Within ωB97M-V//ωB97X-D3(BJ), the gas-phase reaction e + HfCl3(OAc) → HfCl3 + OAc⁺ + 2e with rearrangement of the cation (remark: not checked against measurements) is found to have a thermochemical threshold energy at 0 K of 13.37 eV. An O atom (bonded to 3 Ga; 3.28 Å from the defect) at interstitial H (charge +1; as a hydroxyl; nearest metals Ga at 2.5 Å, Ga at 2.7 Å, Ga at 2.8 Å, Ga at 2.8 Å and Ga at 2.8 Å) in amorphous Ga2O3 was studied in LAK on r2SCAN geometries (remark: such values missed their lab check; a learned potential made the glass), where its quadrupole coupling C_Q of ¹⁷O equals 4.99 MHz. A Ga atom (bonded to 6 O; 3.71 Å from the defect) at an O vacancy (charge 0; the missing O was bonded to 1 In, 1 Ga and 2 Zn; nearest metals Zn at 1.6 Å, Zn at 1.7 Å, In at 2.1 Å, Ga at 2.9 Å and Ga at 3.7 Å) in amorphous mixed oxide of indium, gallium and zinc in the atomic proportions 1:1:2 was studied in LAK on r2SCAN geometries (remark: such values missed their lab check; a learned potential made the glass; includes a lasting rearrangement of the glass; the sign means little, as η is near 1), where its quadrupole coupling C_Q of ⁷¹Ga equals -14.0 MHz. The reaction Si-O + CH3OH → Si-OCH3 + H-O of one molecule with one Si-O bond in amorphous SiO2 (at one 1.64 Å bond picked for a low transition state, with the attacked Si bonded to 4 O, and the leaving O to 2 Si at an angle of 128° to the bond) was studied in r2SCAN+rVV10 (remark: this method missed its lab check on reaction energies; a learned potential made the glass), where its free energy of reaction (each gas at 1 bar, 25 °C) equals -0.16 eV, its free energy of reaction (each gas at 1 bar, 400 °C) equals 0.47 eV and its free energy of reaction (each gas at 1 bar, 900 °C) equals 1.25 eV. Zr2Ni2Sn (P4/mbm, No. 127) (DFT-r2SCAN optimised crystal structure) was studied in r2SCAN + spin-orbit coupling, where its ballistic conductance per area (across the (001) plane) equals 0.715 ×10¹⁵ S/m², its ballistic conductance per area (across the (100) plane) equals 0.277 ×10¹⁵ S/m², its ballistic conductance per area (across the (110) plane) equals 0.266 ×10¹⁵ S/m², its ballistic conductance per area (across the (101) plane) equals 0.655 ×10¹⁵ S/m² and its ballistic conductance per area (across the (111) plane) equals 0.609 ×10¹⁵ S/m². near-interface V_Ge in a SiO2/Si0.75Ge0.25(001) stack (Si0.75Ge0.25 strained to the Si lattice) (0.5 Å into the Si0.75Ge0.25 from interface 1, at a site bonded to 1 Ge + 3 Si, Fermi level at the VBM of Si0.75Ge0.25, against Ge) was studied in HSE (remark: one site in one model; includes a wider rearrangement of the stack; a lower state of another sort isn't counted; not checked against measurements), where its formation energy (charge -2) equals 3.61 eV. Within HSE, the point defect C_i in 3C-silicon carbide (F-43m, No. 216) (lowest-energy structure taken separately for each charge) (remark: not checked against measurements) is found to have a transition level above valence band (+2/+1) of 1.03 eV, a pressure coefficient of the transition level's height above the valence band (+2/+1) of 4 meV/GPa and a pressure coefficient of the transition level's depth below the conduction band (+2/+1) of -7 meV/GPa. wurtzite-structure GaN containing 12.5 at.% strontium and 12.5 at.% titanium relative to total cations (0 GPa, Ga36Sr6Ti6N48 quasirandom supercell, single configuration) was studied in HSE (remark: this method missed its lab check), where its theoretical band gap (counting any defect levels) equals 2.31 eV.